Computed values

At the r²SCAN+rVV10 level, the removal of one surface atom as WF5(g) on F/W(100) with 30.0 F atoms nm⁻² adsorbed on the originally clean surface (cell area 0.80 nm²) (remark: not checked against measurements; a rebuilt layer, which a real surface needn't reach; an upper bound; r2SCAN+rVV10's magnetism here may be an artefact) shows a removal energy (at the easiest site found, with any ligands taken from the surface) of 2.02 eV.
According to rev-vdW-DF2//r²SCAN+rVV10, the removal of one surface atom as H2O(g) on restructured amorphous Al₂O₃ surface bearing OH groups following uptake of 1.8 HF per nm² (cell area 1.11 nm²) (remark: not checked against measurements; a rebuilt layer, which a real surface needn't reach; an upper bound; one patch of a glass that a learned potential made) has a removal energy (at the easiest site found, with any ligands taken from the surface) of 1.04 eV.
At the HSE06//r²SCAN+rVV10 level, the removal of one surface atom as MgBr2(g) on hydroxylated MgO(111) with 6.6 of its 13.1 bridging OH groups per nm² replaced by Br (cell area 0.92 nm²) (remark: not checked against measurements; a rebuilt layer, which a real surface needn't reach; an upper bound) shows a removal energy (at the easiest site found, with any ligands taken from the surface) of 1.36 eV.
At the RPBE//r²SCAN+rVV10 level, the removal of one surface atom as GaF3(g) on GaN(10-10), with one NH2 on each top Ga and one H on each top N, after adsorbing 8.1 HF per nm² (0.99 nm² cell) (remark: not checked against measurements; an upper bound) shows a removal energy (at the easiest site found, with any ligands taken from the surface) of 2.59 eV.
At the HSE06//r²SCAN+rVV10 level, the removal of one surface atom as SiF4(g) on F-passivated Si(111) slab, one F per top Si atom, with 10.4 F per square nanometre adsorbed on it (cell area 1.15 nm²) (remark: not checked against measurements; a rebuilt layer, which a real surface needn't reach; an upper bound) shows a removal energy (at the easiest site found, with any ligands taken from the surface) of 0.19 eV.
At the r²SCAN+rVV10 level, the removal of one surface atom as GeBr2(g) on (2×1) Ge(100) with H on every dimer atom, one each, after 4.7 nm⁻² of the H is displaced by Br (cell area 1.28 nm²) (remark: not checked against measurements; an upper bound) shows a removal energy (at the easiest site found, with any ligands taken from the surface) of 3.96 eV.
According to HSE06//r²SCAN+rVV10, the removal of one surface atom as SiF4(g) on low quartz SiO₂(0001) with 9.7 F per square nanometre plus 4.2 adsorbed HF per square nanometre (cell area 1.44 nm²) (remark: not checked against measurements; a rebuilt layer, which a real surface needn't reach; an upper bound) has a removal energy (at the easiest site found, with any ligands taken from the surface) of 0.37 eV.
According to rev-vdW-DF2//r²SCAN+rVV10, the removal of one surface atom as SiF4(g) on rearranged form of amorphous Si₃N₄ with F and NH, after adsorbing 3.4 HF per nm² (cell area 1.16 nm²) (remark: not checked against measurements; a rebuilt layer, which a real surface needn't reach; an upper bound; one patch of a glass that a learned potential made) has a removal energy (at the easiest site found, with any ligands taken from the surface) of 3.43 eV.
According to RPBE//r²SCAN+rVV10, the removal of one surface atom as SiBr(g) on 4H-SiC(0001)–H (one H per topmost Si) after Br substitution at 1.0 sites per nm² (cell area 0.98 nm²) (remark: not checked against measurements; an upper bound; on the hexagonally stacked one of this polytype's two terraces) has a removal energy (at the easiest site found, with any ligands taken from the surface) of 8.07 eV.
At the rev-vdW-DF2//r²SCAN+rVV10 level, the removal of one surface atom as Cu(g) on S/Cu(100) with 3.9 S atoms nm⁻² adsorbed on the originally clean surface (cell area 1.01 nm²) (remark: not checked against measurements; an upper bound) shows a removal energy (at the easiest site found, with any ligands taken from the surface) of 4.28 eV.
At the r²SCAN+rVV10 level, the removal of one surface atom as NH3(g) on NH₂/NH₃-terminated AlN(0001) (3:1, one ligand on every top Al) after HCl adsorption at 4.0 nm⁻² (cell area 1.00 nm²) (remark: not checked against measurements; an upper bound; the polar slab has an unscreened field) shows a removal energy (at the easiest site found, with any ligands taken from the surface) of 0.59 eV.